Within Vashishta (force field), silica in I-4m2 (-0.75% equibiaxial strain in (100)) is found to have a strain energy per atom of 0.373 meV per atom and an average in-plane stress (σ_xx + σ_yy)/2 (tensile > 0) of -0.396 GPa. Within DFT (LDA), ilmenite sodium antimonate (+1% equibiaxial strain in (0001)) is found to have a strain energy per atom of 2.267 meV per atom and an average in-plane stress (σ_xx + σ_yy)/2 (tensile > 0) of 2.806 GPa. Within MACE-MPA-0 (machine-learned potential), YScIn2N4 in R-3m (-4.5% uniaxial strain along [11-20]) is found to have a strain energy per atom of 21.21 meV per atom and a uniaxial stress (tension positive) of -12.14 GPa. Within DFT (PBEsol), Ca3PbF8 in Cmmm (-3% equibiaxial strain in (001)) is found to have a strain energy per atom of 11.12 meV per atom and an average in-plane stress (σ_xx + σ_yy)/2 (tensile > 0) of -4.290 GPa. Within MACE-MPA-0 (machine-learned potential), TiMo in Cmmm (uniaxial [001] strain of +3%) is found to have a strain energy per atom of 7.573 meV per atom and a uniaxial stress (tension positive) of 5.047 GPa. InAlP2 in P-4m2 (+1% biaxial strain in the (001) plane) was studied in GFN1-xTB (tight binding), where its strain energy per atom equals 1.204 meV per atom and its average in-plane stress (σ_xx + σ_yy)/2 (tensile > 0) equals 0.797 GPa. Co2NiCu2 in P3m1 (uniaxial strain ∥ [0001]: +1.5%, transverse dimensions constant) was studied in EAM (force field), where its strain energy per atom equals 2.194 meV per atom and its uniaxial stress (tension positive) equals 4.041 GPa. Fe2Ni in C2/m (+1% equibiaxial strain in (001)) was studied in MACE-MPA-0 (machine-learned potential), where its strain energy per atom equals 0.968 meV per atom and its average in-plane stress (σ_xx + σ_yy)/2 (tensile > 0) equals 1.268 GPa. corundum-type lutetium sulfide (uniaxial [11-20] strain of -1%) was studied in SevenNet-0 (machine-learned potential), where its strain energy per atom equals 0.492 meV per atom and its uniaxial stress (tension positive) equals -0.664 GPa. Within PET-OMat-S (machine-learned potential), ordered Ge1.5Si1.5N4 in P-6 (uniaxial strain ∥ [0001]: +2%, transverse dimensions constant) is found to have a strain energy per atom of 6.235 meV per atom and a uniaxial stress (tension positive) of 8.474 GPa. InGaAl2O6 in Cm (+1.5% equibiaxial strain in (010)) was studied in MACE-MPA-0 (machine-learned potential), where its strain energy per atom equals 4.865 meV per atom and its average in-plane stress (σ_xx + σ_yy)/2 (tensile > 0) equals 4.547 GPa. cubic SrF2 in Fm-3m (-0.8% biaxial strain in the (110) plane) was studied in MACE-MPA-0 (machine-learned potential), where its strain energy per atom equals 0.805 meV per atom and its average in-plane stress (σ_xx + σ_yy)/2 (tensile > 0) equals -0.961 GPa. Within SevenNet-l3i5 (machine-learned potential), Zn3SSeTe in P3m1 (+3% biaxial strain in the (11-20) plane, other dimensions held) is found to have a strain energy per atom of 15.91 meV per atom and an average in-plane stress (σ_xx + σ_yy)/2 (tensile > 0) of 3.278 GPa. Within CHGNet 0.3.0 (machine-learned potential), TiMoN2 in P-6m2 (+1% equibiaxial strain in (0001)) is found to have a strain energy per atom of 2.570 meV per atom and an average in-plane stress (σ_xx + σ_yy)/2 (tensile > 0) of 3.796 GPa. Al2Ga2P3As in Pm (uniaxial [100] strain of -1.6%) was studied in PET-OMAD-S (machine-learned potential), where its strain energy per atom equals 2.440 meV per atom and its uniaxial stress (tension positive) equals -2.348 GPa. zirconium silicate in F-43m (-0.5% equibiaxial strain in (110)) was studied in SevenNet-0 (machine-learned potential), where its strain energy per atom equals 0.381 meV per atom and its average in-plane stress (σ_xx + σ_yy)/2 (tensile > 0) equals -0.505 GPa. MgZn5O6 in P3m1 (uniaxial [1-100] strain of +1%) was studied in PET-MAD-S 1.6 (machine-learned potential), where its strain energy per atom equals 0.394 meV per atom and its uniaxial stress (tension positive) equals 1.151 GPa. Within PET-OMAD-S (machine-learned potential), Ti6InPb in P-6m2 (-3% biaxial strain in the (11-20) plane, other dimensions held) is found to have a strain energy per atom of 23.30 meV per atom and an average in-plane stress (σ_xx + σ_yy)/2 (tensile > 0) of -7.700 GPa. Within MACE-MPA-0 (machine-learned potential), VNbO4 in Cmmm (biaxially strained by +3.6% in the (001) plane, cell otherwise fixed) is found to have a strain energy per atom of 30.25 meV per atom and an average in-plane stress (σ_xx + σ_yy)/2 (tensile > 0) of 10.71 GPa. Within rev-vdW-DF2, Sn2Ge2SeTe3 in Pm (-0.5% equibiaxial strain in (001)) is found to have a strain energy per atom of 0.355 meV per atom and an average in-plane stress (σ_xx + σ_yy)/2 (tensile > 0) of -0.364 GPa. Within PET-MAD-S 1.6+D3(BJ) (machine-learned potential), lanthanum aluminate in I4/mcm (+1% equibiaxial strain in (001)) is found to have a strain energy per atom of 2.508 meV per atom and an average in-plane stress (σ_xx + σ_yy)/2 (tensile > 0) of 3.684 GPa. InI3 in P21/c (+3% biaxial strain in the (001) plane) was studied in PET-MAD-S 1.6+D3(BJ) (machine-learned potential), where its strain energy per atom equals 2.854 meV per atom and its average in-plane stress (σ_xx + σ_yy)/2 (tensile > 0) equals 0.322 GPa. Within DFT (PBEsol), Au2BiScO4 in P-3m1 (+1.5% equibiaxial strain in (0001)) is found to have a strain energy per atom of 2.357 meV per atom and an average in-plane stress (σ_xx + σ_yy)/2 (tensile > 0) of 1.718 GPa. zinc-blende cadmium selenide (+2% equibiaxial strain in (001)) was studied in MACE-MPA-0 (machine-learned potential), where its strain energy per atom equals 2.396 meV per atom and its average in-plane stress (σ_xx + σ_yy)/2 (tensile > 0) equals 0.635 GPa.